When a surface O atom (bonded to Hf, and to Hf of the adsorbate; level with the adsorbate-free surface's top heavy atom) beside the adsorbed product of the step O-H* + O-Hf(OtBu)3* → (O)2Hf(OtBu)2* + tBuOH (earlier: Hf(OtBu)4 binds at O-H and loses OtBu as tBuOH) on OH-terminated m-HfO2(-111) (terminal OH: 2.3 nm⁻², bridging OH: 2.3 nm⁻²) (coverage 0.76 per nm²) is calculated with PBEsol ΔSCF on r2SCAN+rVV10 geometries (remark: its lab check passed, but had no case like this; the product may have lower forms), the BE(O 1s) relative to E_vac of the surface prior to adsorption (single-line experimental calibration) is 534.63 eV and the O 1s binding energy shift relative to the substrate peak is -0.72 eV.

We ran DFT (r2SCAN) on an O atom (bonded to 3 In and 1 Zn; 3.94 Å from the defect) at interstitial H (charge +1; as a hydroxyl; nearest metals Zn at 2.4 Å, In at 2.5 Å, Zn at 2.7 Å, In at 2.8 Å and Ga at 2.8 Å) in amorphous 3:1:2 indium-gallium-zinc oxide (remark: such values missed their lab check; a learned potential made the glass) and found that its C_Q (e²qQ/h) of ¹⁷O is -2.71 MHz and its EFG asymmetry parameter η is 0.58.

When the reaction AsH3(g) → AsH2* + H* (dissociative adsorption; AsH2 goes to the Ge atom and H to the Sn atom) at the two atoms of one dimer (bare Ge and bare Sn) on otherwise H-covered Ge(001)-2×1 (2.56 nm² cell) is calculated with HSE06-D3(BJ)//r2SCAN+rVV10 with a ωB97M-V cluster correction (remark: not checked against measurements), the E_ads of the unreacted molecule (negative = bound) is -0.87 eV and the reaction energy relative to the separated reactants is -1.68 eV.

When cyclo[CH2CH2CH2CH2CH] adsorbed on Ir(100) is calculated with rev-vdW-DF2, the shortest C-Ir distance (adsorbate C, surface Ir) is 2.12 Å, the longest carbon-carbon bond length in the adsorbate is 1.54 Å and the longest C-H bond length in the adsorbate is 1.16 Å.

We ran DD-r2SCAN on Mg on Si's site in 3C-SiC in F-43m (net spin 3 μB at charge +1 and 2 μB at charge 0) (remark: such values missed their lab check) and found that its E_rel (q = +1, from the q = 0 geometry) is 0.33 eV, its electron–phonon coupling strength (Huang–Rhys factor) in charge state +1, from the geometry of charge state 0 is 5.0, its effective phonon frequency ħΩ for charge state +1 in the +1/0 configuration coordinate diagram is 57 meV, its E_rel (q = 0, from the q = +1 geometry) is 0.37 eV, its electron–phonon coupling strength (Huang–Rhys factor) in charge state 0, from the geometry of charge state +1 is 5.3 and its effective phonon frequency ħΩ for charge state 0 in the +1/0 configuration coordinate diagram is 63 meV.

When one impact of a neutral 25 eV Ar atom on rearranged form of bare β-Si3N4(0001) (incident along the normal, on a line that passes 0.67 Å from N 0.5 Å below the top and 1.64 Å from Si 0.9 Å below the top, slab at 0 K) is calculated with r2SCAN molecular dynamics (remark: not checked against measurements; one trajectory, not a mean), the number of slab bonds that remain broken is 0.00.

When an O atom (neighbours In at 2.07 Å (which has 5 O), In at 2.13 Å (6 O), In at 2.14 Å (5 O)) in a-In-Ga-O (cation ratio In:Ga = 3:1) (defect-free, quenched sample 8, 1 eV broadening, energy scale calibrated to ZnO's measured peak) is calculated with LAK with a full core hole on r2SCAN geometries (remark: not checked against measurements; a learned potential made the glass), the O K-edge XANES peak height (absolute cross section, peak 1 of 4) is 0.98 Mb, the maximum cross-section σ_max of O K-edge absorption peak 2 of 4 is 0.54 Mb, the O K-edge XANES intensity at the top of peak 3 of 4 (as a cross section) is 0.67 Mb and the O K-edge NEXAFS peak height (absolute cross section, 4th of 4 peaks) is 0.41 Mb.

We ran DD-PBE0 on HSE06 geometries on the In-Ni pair (In_Si–Ni_i) in silicon-I (charge 0, spin 1/2, about Cs symmetry) and found that its summed spin population Σρ(In) is 0.10 electrons, its summed spin population Σρ(Ni) is 0.24 electrons and its summed spin population Σρ(Si) is 0.66 electrons.